Calculated properties

Calculations on Sc2HfIn intermetallic in #123 with WC yield a formation energy of -0.26 eV atom⁻¹. With PET-OMat-S+D3(BJ) (machine-learned potential), we obtain for Cd5BeS5Se in #8 a formation energy of -0.68 eV atom⁻¹. With PBEsol, we obtain for Ga3Al2N3As2 in #8 a formation energy of -0.46 eV atom⁻¹. With SOGGA, we obtain for Cu5Co6Ga intermetallic in #65 (remark: doubtful: it includes the strain energy of another functional's geometry) a formation energy of 0.11 eV atom⁻¹. With PBEsol, we obtain for Zn2CdSe3 in Cmc21 a formation energy of -0.63 eV atom⁻¹. With PBEsol, we obtain for the calcium palladium germanide CaPd3Ge in #74 a formation energy of -0.59 eV atom⁻¹. Calculations on MoWB4 in R-3m (R-3m order with 14% unlike pairs) with PBEsol yield a formation energy of -0.44 eV atom⁻¹. With SCAN, we obtain for Pd3Mg intermetallic in #139 (remark: doubtful: it includes the strain energy of another functional's geometry) a formation energy of -0.48 eV atom⁻¹. With rev-vdW-DF2, we obtain for the tungsten platinum sulfide WPtS4 in #10 a formation energy of -0.43 eV atom⁻¹. With LDA, we obtain for WNi7 in Fm-3m (remark: doubtful: it includes the strain energy of another functional's geometry) a formation energy of -0.01 eV atom⁻¹. With r2SCAN, we obtain for Ga7AlTe3Se5 in #156 (remark: doubtful: it includes the strain energy of another functional's geometry) a formation energy of -0.59 eV atom⁻¹. With HSE06, we obtain for MgZn3S2Se2 in Fmm2 a formation energy of -1.03 eV atom⁻¹. With HSE06, we obtain for W3Si4 in I4/mmm a formation energy of -0.31 eV atom⁻¹. With HSE06, we obtain for SrPbSn2O6 in P42/mcm a formation energy of -1.86 eV atom⁻¹. Calculations on HfSn2S3Se3 in #146 with HSE06 (remark: doubtful: it includes the strain energy of another functional's geometry) yield a formation energy of -0.75 eV atom⁻¹. With TM, we obtain for the calcium platinum silicide CaPtSi3 in #65 a formation energy of -0.60 eV atom⁻¹. With r2SCAN, we obtain for the ytterbium indium nitride Yb3InN2 in #194 a formation energy of -1.04 eV atom⁻¹. Calculations on IrCo2PtAl4 in R-3m with LDA yield a formation energy of -0.80 eV atom⁻¹. Calculations on Ga4TeS3 in #6 (39% unlike-species pairs, P1 ordering) with PBEsol+D3(BJ) (remark: doubtful: it includes the strain energy of another functional's geometry) yield a formation energy of -0.60 eV atom⁻¹. Calculations on the calcium lanthanum nickel arsenide CaLaNi4As4 in #123 with PBEsol yield a formation energy of -0.79 eV atom⁻¹. With PBEsol, we obtain for Al5Sb3Te3 in #25 a formation energy of -0.23 eV atom⁻¹. Calculations on the lithium mercury aluminum selenide LiHg2AlSe4 in #121 with PBEsol yield a formation energy of -0.62 eV atom⁻¹. Calculations on the tantalum platinum selenide TaPtSe4 in #10 with r2SCAN (remark: doubtful: it includes the strain energy of another functional's geometry) yield a formation energy of -0.57 eV atom⁻¹. Calculations on silver gallium selenide in #40 with HSE06 (remark: doubtful: it includes the strain energy of another functional's geometry) yield a formation energy of -0.50 eV atom⁻¹. Experiment gives AgGaSe2 (I-42d) a formation enthalpy of -239.4 kJ/mol (298 K, EMF). Calculations on YCoIn5 intermetallic in #123 with PET-OMat-S (machine-learned potential) yield a formation energy of -0.26 eV atom⁻¹. With HSE06, we obtain for the lanthanum palladium arsenide La2PdAs2 in #194 (remark: doubtful: it includes the strain energy of another functional's geometry) a formation energy of -1.65 eV atom⁻¹. Calculations on Hf4MnCu intermetallic in #123 with PET-OMat-S (machine-learned potential) yield a formation energy of -0.11 eV atom⁻¹. With MACE-MPA-0 (machine-learned potential), we obtain for Sc3Pd2Zn3Ga intermetallic in #174 a formation energy of -0.64 eV atom⁻¹. Calculations on Ba2Mo2CO5 in #123 with HSE06 yield a formation energy of -1.88 eV atom⁻¹. With PBEsol, we obtain for Pb3STe2 in P3m1 a formation energy of -0.26 eV atom⁻¹. Calculations on the lithium titanium zirconium oxide LiTiZr2O6 in #87 with r2SCAN yield a formation energy of -2.98 eV atom⁻¹. With LDA, we obtain for TlNa2Bi intermetallic in #59 (remark: doubtful: it includes the strain energy of another functional's geometry) a formation energy of -0.31 eV atom⁻¹.